Computed values

1. Zn6P3I2Br [P31m, trigonal]: r2SCAN energy of mixing from Zn2PI and Zn2PBr in the P3m1 structure -2.947 meV/atom